First-principles data

Within PBE+D3(BJ), orthorhombic SiS2 (uniaxial ε_[100] = +3.6%, ε_⊥ = 0) is found to have a ΔE vs. the undeformed cell of 0.832 meV per atom and a uniaxial stress (+ tensile, − compressive) of 0.490 GPa.
delafossite CuAlO2 (space group R-3m) (-2% biaxial strain in the (0001) plane) was studied in PET-OMat-S (machine-learned potential), where its ΔE vs. the undeformed cell equals 9.033 meV per atom and its average in-plane stress (tensile positive) equals -7.476 GPa.
half-Heusler LiZnAs (-1% (001) biaxial strain) was studied in PET-OMat-S+D3(BJ) (machine-learned potential), where its ΔE vs. the undeformed cell equals 1.273 meV per atom and its average in-plane stress (tensile positive) equals -1.251 GPa.
BN (space group No. 187) ((0001)-plane biaxial strain: -3%, cell clamped out of plane) was studied in DFT (LDA), where its ΔE vs. the undeformed cell equals 59.82 meV per atom and its average in-plane stress (tensile positive) equals -39.55 GPa.
face-centered cubic Au (-2% (001) biaxial strain) was studied in DFT-PBE (remark: doubtful), where its ΔE vs. the undeformed cell equals 3.441 meV per atom.
Within DFT-PBE, SiC (space group No. 156) ((0001)-plane biaxial strain: +1.5%, cell clamped out of plane) is found to have a ΔE vs. the undeformed cell of 7.878 meV per atom and an average in-plane stress (tensile positive) of 7.665 GPa.
tetragonal ZrO2 (uniaxial ε_[110] = +3%, ε_⊥ = 0) was studied in rigid-ion Morse (force field) (remark: doubtful), where its ΔE vs. the undeformed cell equals 19.76 meV per atom and its uniaxial stress (+ tensile, − compressive) equals 18.72 GPa.
lithium fluoride (LiF) (space group No. 225) (uniaxial ε_[001] = +1.5%, ε_⊥ = 0) was studied in DFT (r2SCAN), where its ΔE vs. the undeformed cell equals 0.461 meV per atom and its uniaxial stress (+ tensile, − compressive) equals 2.013 GPa.
α-GeTe ((11-20)-plane biaxial strain: +3%, cell clamped out of plane) was studied in DFT (LDA), where its ΔE vs. the undeformed cell equals 15.92 meV per atom and its average in-plane stress (tensile positive) equals 2.918 GPa.
sodium zinc arsenide (NaZnAs) (space group No. 129) ((001)-plane biaxial strain: -2.25%, cell clamped out of plane) was studied in PET-MAD-S 1.6+D3(BJ) (machine-learned potential), where its ΔE vs. the undeformed cell equals 7.946 meV per atom and its average in-plane stress (tensile positive) equals -3.108 GPa.
Within DFT-PBEsol, SnGeSSe (space group No. 160) ((0001)-plane biaxial strain: +3%, cell clamped out of plane) is found to have a ΔE vs. the undeformed cell of 15.03 meV per atom and an average in-plane stress (tensile positive) of 3.438 GPa.
FeAs2 (space group Pnnm) (+1.5% uniaxial strain along [100]) was studied in DFT (r2SCAN), where its ΔE vs. the undeformed cell equals 2.982 meV per atom and its uniaxial stress (+ tensile, − compressive) equals 4.304 GPa.
La2O2Te (space group No. 139) ((001)-plane biaxial strain: +4.5%, cell clamped out of plane) was studied in PET-OMAD-S (machine-learned potential), where its ΔE vs. the undeformed cell equals 38.07 meV per atom and its average in-plane stress (tensile positive) equals 5.824 GPa.
fcc Ir (space group No. 225) (uniaxial ε_[001] = +3.6%, ε_⊥ = 0) was studied in MEAM (force field), where its ΔE vs. the undeformed cell equals 32.04 meV per atom and its uniaxial stress (+ tensile, − compressive) equals 19.45 GPa.
BeCdSSe (space group P3m1) (-1.2% biaxial strain in the (0001) plane) was studied in PET-OMat-S (machine-learned potential), where its ΔE vs. the undeformed cell equals 1.888 meV per atom and its average in-plane stress (tensile positive) equals -1.190 GPa.
InAlPAs (space group No. 156) (-0.75% (0001) biaxial strain) was studied in PBE+D3(BJ), where its ΔE vs. the undeformed cell equals 1.280 meV per atom and its average in-plane stress (tensile positive) equals -1.142 GPa.
ordered Ge0.75Si0.25 (space group No. 115) (-1.5% (001) biaxial strain) was studied in DFT (r2SCAN), where its ΔE vs. the undeformed cell equals 4.820 meV per atom and its average in-plane stress (tensile positive) equals -2.408 GPa.
rorisite (CaFCl) (space group No. 129) (-3% (001) biaxial strain) was studied in optB88-vdW, where its ΔE vs. the undeformed cell equals 9.486 meV per atom and its average in-plane stress (tensile positive) equals -3.027 GPa.
wurtzite InN (space group P63mc) (+1.2% biaxial strain in the (0001) plane) was studied in GFN1-xTB (tight binding), where its ΔE vs. the undeformed cell equals 2.063 meV per atom and its average in-plane stress (tensile positive) equals 1.550 GPa.
zinc-blende Si0.5Ge0.5 (-0.5% (001) biaxial strain) was studied in PET-OMat-S (machine-learned potential), where its ΔE vs. the undeformed cell equals 0.565 meV per atom and its average in-plane stress (tensile positive) equals -0.768 GPa.
Within DFT-PBE, ordered Sc0.5Al0.5N (space group No. 166) (shear strain of +1.12% between the [0001] and [11-20] directions) is found to have a ΔE vs. the undeformed cell of 0.518 meV per atom and a shearing stress of 1.481 GPa.
Within PBEsol+D3, ordered Ga0.5Al0.5N (space group No. 123) ((001)-plane biaxial strain: +2.4%, cell clamped out of plane) is found to have a ΔE vs. the undeformed cell of 17.12 meV per atom and an average in-plane stress (tensile positive) of 11.96 GPa.
ordered Mg0.5Zn0.5Se (space group No. 166) ((0001)-plane biaxial strain: +2%, cell clamped out of plane) was studied in DFT-PBEsol, where its ΔE vs. the undeformed cell equals 7.537 meV per atom and its average in-plane stress (tensile positive) equals 3.260 GPa.
Within DFT (r2SCAN), B2NP (space group No. 115) (uniaxial [001] strain of +1%) is found to have a ΔE vs. the undeformed cell of 1.221 meV per atom and a uniaxial stress (+ tensile, − compressive) of 4.787 GPa.
B1 LaP (uniaxial ε_[001] = +1.5%, ε_⊥ = 0) was studied in DFT (r2SCAN), where its ΔE vs. the undeformed cell equals 3.092 meV per atom and its uniaxial stress (+ tensile, − compressive) equals 2.301 GPa.
intermetallic Pt2Ga3 (space group No. 164) (+0.75% (0001) biaxial strain) was studied in PET-MAD-S 1.6 (machine-learned potential), where its ΔE vs. the undeformed cell equals 0.976 meV per atom and its average in-plane stress (tensile positive) equals 1.243 GPa.
Within PET-MAD-S 1.6 (machine-learned potential), intermetallic TiCd (space group No. 129) (+3% (001) biaxial strain) is found to have a ΔE vs. the undeformed cell of 8.599 meV per atom and an average in-plane stress (tensile positive) of 2.290 GPa.
zinc-blende AlAs (space group F-43m) (-1.6% uniaxial strain along [001]) was studied in GFN1-xTB (tight binding), where its ΔE vs. the undeformed cell equals 0.797 meV per atom and its uniaxial stress (+ tensile, − compressive) equals -0.673 GPa.
LiC (space group Immm) (-0.8% biaxial strain in the (001) plane) was studied in WC, where its ΔE vs. the undeformed cell equals 0.604 meV per atom and its average in-plane stress (tensile positive) equals -1.074 GPa.
face-centered cubic La (-1% (001) biaxial strain) was studied in CHGNet 0.3.0 (machine-learned potential), where its ΔE vs. the undeformed cell equals -0.200 meV per atom and its average in-plane stress (tensile positive) equals 0.046 GPa.
Within MACE-MPA-0 (machine-learned potential), cristobalite-type BPO4 (space group I-4) (+0.5% biaxial strain in the (110) plane) is found to have a ΔE vs. the undeformed cell of 0.280 meV per atom and an average in-plane stress (tensile positive) of 0.815 GPa.
zinc-blende InP (space group No. 216) ((111)-plane biaxial strain: +1.5%, cell clamped out of plane) was studied in WC, where its ΔE vs. the undeformed cell equals 5.582 meV per atom and its average in-plane stress (tensile positive) equals 2.223 GPa.